Within r²SCAN, ZnCdS₂ (zinc cadmium sulfide) [Pmmm] (superlattice, 3/3 stacking) is found to have a Zn–neighbour distance averaged over the 6 closest atoms of 2.578 Å.